Calculated properties

Calculations on the band of the symmetric N-H stretch of weakly hydrogen-bonded NH2 bonded to Hf and Si (one mode per cell) at the reacting site after the step N-H* + HfCl4 → N-HfCl3* + HCl on NH2-terminated α-cristobalite SiO2(101) (4.9 NH2/nm²) (1.6 nm² cell) with rev-vdW-DF2 (remark: one of several forms of this termination; the product may have lower forms) yield a mean internuclear distance r of the bonds taking part in the stretch of 1.035 angstrom.